DFT results

| Formula | Case | Method | Remark | Magnetic moment within the departing fragment's atomic spheres (at 13.3 fs) [μB] | Magnetic moment within the departing fragment's atomic spheres (at 26.8 fs) [μB] | Magnetic moment within the departing fragment's atomic spheres (at 41.8 fs) [μB] | Magnetic moment within the departing fragment's atomic spheres (at 59.8 fs) [μB] | Magnetic moment within the departing fragment's atomic spheres (at 80.8 fs) [μB] | Magnetic moment within the departing fragment's atomic spheres (at 107.8 fs) [μB] |
|---|---|---|---|---|---|---|---|---|---|
| hydroxylated monoclinic HfO2(001), with 7.6 bridging OH per nm², then modified (OH replaced by Cl: 0.9 per nm²) | recoil ejection of HfCl from the surface, kick along the outward normal to the group HfCl as a whole with ligands that it shared with its neighbours, which has 5 Hf-O and 1 Cl-Hf bonds to the surface and whose Hf lies 1.80 Å below the highest atom, 1.06 nm² cell at 0 K, one trajectory after a recoil of 18.21 eV, the departing fragment being the kicked atoms with any ligands that hung on them, less any that have broken away | r²SCAN molecular dynamics | may be off, as the trajectory didn't conserve energy well | 0.00 | 0.00 | 0.00 | 0.00 | 0.00 | 0.00 |